Calculated properties

Formula & Space group & Case & Functional & Result \\
\hline
Ta2Fe4GaAl & P4/mmm & - & HSE & calculated smallest valence-to-conduction band separation at the same k-point 1.78 eV; calculated E_g (with SOC) 1.56 eV \\
Zr2OsIrSb2 & P-4m2 & (112) surface plane & r²SCAN & workfunction 3.97 eV \\
CaSnTe2 & P4/mmm & (001) surface plane & r2SCAN+rVV10 & γ_surf 0.41 J m-2 \\
irarsite (IrAsS) & P213 & temperature: 300 & Boltzmann equation in r2SCAN+rVV10 & isotropically averaged lattice contribution to the thermal conductivity at room temperature (vdW-corrected r2SCAN) 39.2 W/m-K; smallest principal value of the lattice thermal conductivity tensor at room temperature from the Boltzmann transport equation with r²SCAN 39.17 W/m-K; r2SCAN Boltzmann-transport lattice thermal conductivity anisotropy (highest/lowest direction) at room temperature 1.00; mean relative phonon linewidth at room temperature (BTE, r2SCAN) 0.19 %; r2SCAN BTE coherent share of κ_lat at room temperature 0.16 % \\
ordered RbBr0.5Cl2.5 & P21/m & - & r2SCAN+rVV10 & modulus of rigidity 6 GPa; E 16 GPa \\
AcHO & F-43m & temperature: 300 & r²SCAN & lattice contribution to the c-axis thermal conductivity at room temperature from Boltzmann transport theory at the r2SCAN level 22.64 W/m-K \\
Au4Ga3RhO8 & P63/mmc & - & r²SCAN & ΔH_f -1.17 eV/atom \\
MgAlB4 & Immm & - & r²SCAN & ΔH_f -0.17 eV/atom \\
Ba4ZrN4 & P-1 & temperature: 300 & Boltzmann equation in r2SCAN & directionally averaged lattice thermal conductivity κ_L at room temperature from the r2SCAN phonon BTE 1.06 W/m-K; smallest principal value of the lattice thermal conductivity tensor at room temperature from the Boltzmann transport equation with r²SCAN 0.93 W/m-K; r2SCAN Boltzmann-transport lattice thermal conductivity anisotropy (highest/lowest direction) at room temperature 1.37; mean relative phonon linewidth at room temperature (r2SCAN) 6.8 %; relative coherence contribution to the lattice thermal conductivity at room temperature (r2SCAN) 38 % \\
Lu6Th2V5Re3B32 & Pm & - & r²SCAN & modulus of rigidity 207 GPa; E 475 GPa \\
Hf3TiPt4Sn4 & P-43m & - & r²SCAN & calculated band gap 1.06 eV \\
karrooite (magnesium dititanate) & Cmcm & (100) surface plane & r²SCAN & γ_surf 0.69 J m-2 \\